First-principles data

Calculations on NbDySr$_2$O$_6$ (No. 14) with DFT-r2SCAN yield a highest polar longitudinal frequency of 703 cm-1. Calculations on Ba4TeS3 (Cmmm) with r²SCAN and r²SCAN+rVV10 yield a highest polar longitudinal frequency of 238 cm-1. With r²SCAN and r²SCAN+rVV10, we obtain for C$_4$H$_4$CuN$_3$O$_3$ (No. 62) a highest polar longitudinal frequency of 3225 cm-1. Calculations on half-Heusler NiLuSb (No. 216) with DFT-r2SCAN yield a highest polar longitudinal frequency of 203 cm-1. Calculations on NbInMg$_2$N$_4$ (No. 31) with DFT-r2SCAN yield a highest polar longitudinal frequency of 806 cm-1. With r²SCAN and r²SCAN+rVV10, we obtain for LiYB$_4$H$_{16}$ (No. 111) a highest polar longitudinal frequency of 2579 cm-1. Calculations on BiYS$_3$ (No. 11) with r²SCAN and r²SCAN+rVV10 yield a highest polar longitudinal frequency of 319 cm-1. With DFT-r2SCAN, we obtain for BaMg$_2$As$_2$O$_8$ (No. 148) a highest polar longitudinal frequency of 914 cm-1. With r²SCAN and HSE06, we obtain for InAlIrO6 (P-31c) a highest polar longitudinal frequency of 746 cm-1. Calculations on ReY$_3$O$_7$ (No. 20) with r²SCAN and HSE06 yield a highest polar longitudinal frequency of 813 cm-1. Calculations on C$_6$H$_{10}$N$_4$O$_8$S$_2$Zn (No. 2) with r²SCAN and r²SCAN+rVV10 yield a highest polar longitudinal frequency of 3638 cm-1. Calculations on Zn2Si2SbAs3 (C2) with DFT-r2SCAN yield a highest polar longitudinal frequency of 392 cm-1. With r²SCAN and r²SCAN+rVV10, we obtain for ZnDyCsTe$_3$ (No. 63) a highest polar longitudinal frequency of 197 cm-1. With DFT-r2SCAN, we obtain for clinopyroxene ZnSiO3 (C2/c) a highest polar longitudinal frequency of 1125 cm-1. Calculations on PbMnO$_4$B (No. 62) with r²SCAN+U and HSE06 yield a highest polar longitudinal frequency of 1342 cm-1. Calculations on CuAsO$_2$ (No. 5) with DFT-r2SCAN yield a highest polar longitudinal frequency of 807 cm-1.